First-principles data

| crystal | space group | case | method | remark | result |
|---|---|---|---|---|---|
| HfZrO4 (HZO) | Pc, monoclinic | pair made of a Mg-for-Hf substitution and a Ti-for-Hf substitution, ordered alloy, lowest-energy configuration for each charge state | HSE06 hybrid DFT | not checked against measurements | Ω_rel at q = 0 -1.8 Å^3; strain derivative of the formation energy in charge state 0 under tensile biaxial strain in the (001) plane 29 meV/%; strain derivative of the defect formation energy under uniaxial tension along [100], charge state 0 8 meV/% |
| hexagonal tantalum nitride (Ta5N6) | P6_3/mcm, hexagonal | interstitial O (O_i) diffusion, at the energy maximum along the 3D migration pathway, 3 Ta and 4 N around O, host N pushed off regular sites | r2SCAN meta-GGA | the real crystal is probably full of vacancies, unlike this ideal one | d_min(O-Ta) 1.90 Å; d_min(O-N) 2.17 Å; off-center displacement of O from the vacancy at the nearest ideal N site 1.39 Å; jump length of O 2.09 Å |
| amorphous Si2N2O | - | reaction Si-O + H2S → Si-SH + H-O of one molecule with one Si-O bond, at one 1.64 Å bond picked as typical, with the attacked Si bonded to 1 O and 3 N, and the leaving O to 2 Si at an angle of 133° to the bond | rev-vdW-DF2 on r2SCAN+rVV10 geometries | barely checked against measurements; a learned potential made the glass; other bonds change too; probably about 0.2 eV too low, to judge by coupled cluster on molecules; includes the molecule's move from another atom, where it may react more easily; the attacked bond doesn't fully break | barrier to reaction from the molecule's energetically most favourable state beside the bond 2.10 eV |
| (O2)_i in a-InGaO (In:Ga = 1:5) | - | void-adjacent site whose q = 0 configuration is triplet O2 with neither O metal-bound | HSE06 hybrid DFT | a learned potential made the glass; not checked against measurements, and a related check on crystals missed; one site in one model | effective Hubbard correlation energy U of the defect 0.52 eV |
| antiparallel bilayer of CdI2-type ZnBr2 on SnSe2 with its upper layer shifted 1/6 of the cell's long diagonal from AbC CbA stacking | - | upper-case anion and lower-case cation sites, lettered from below, strained to a common lattice, AbC AcB located at 1/3 | r2SCAN+rVV10 | not checked against measurements | relative energy ΔE (reference: AbC AcB stacking) 39.42 meV per unit cell; interlayer separation measured between the facing planes of atoms 3.617 Å; potential step (top vacuum minus bottom vacuum) 62.2 mV |
| substitutional H at the Al site 2.1 Å below the Al/Ru-terminated RuAl(110) surface | - | H at the vacancy edge, cost of creating the vacancy included | rev-vdW-DF2 | this method missed its lab check on pure metals; metastable, as a structure with a displaced host atom lies over 1 eV lower | substitutional formation energy of H on the Al site relative to ½ H2(g) and bulk Al 3.57 eV; segregation energy E_seg with respect to the same type of site at a depth of 4.2 Å (negative if this site is favoured) -0.35 eV |
| indium zinc oxide (amorphous, 5 In per 1 Zn) | - | mean spectrum of 8 random O atoms, sample 1, generated by quenching, no defect introduced, smeared by 1 eV, energy axis anchored to the peak position measured for ZnO | r2SCAN with a full core hole | not checked against measurements; a learned potential made the glass | maximum cross-section σ_max of the 1st of 2 O K-edge absorption peaks 1.03 Mb; O K-edge absorption cross section at the 2nd of 2 peaks 0.73 Mb |
| oxygen vacancy near the interface between HfO2 and In-terminated InP(001) | - | 1.2 Å into the amorphous HfO2 from interface 1, the upper cation-terminated (001) face of InP against HfO2, at a site bonded to 2 Hf + 1 In | r2SCAN meta-GGA | one site in one model; a metastable level in HSE06; a nearby site is lower; a lower state of another sort isn't counted; a lower structure may be missing; the same calculation in HSE06 missed its lab check | (+2/+1) charge transition level above the VBM of InP 0.82 eV |